According to SevenNet-l3i5 (machine-learned potential), Y2SnN (R-3m) has an elastic constant C44 of 49.32 GPa, a Poisson's ratio (Hill average) of 0.320, a longitudinal speed of sound in a polycrystal of 5.107 km/s, a transverse speed of sound in a polycrystal of 2.630 km/s and an elastic Debye temperature of 318.3 K. According to SevenNet-l3i5+D3(BJ) (machine-learned potential), Sr2HFCl2 (P-4m2) has an elastic constant C44 of 22.42 GPa, a Poisson's ratio (Hill average) of 0.288, a longitudinal speed of sound in a polycrystal of 4.477 km/s, a transverse speed of sound in a polycrystal of 2.441 km/s and an elastic Debye temperature of 300.2 K.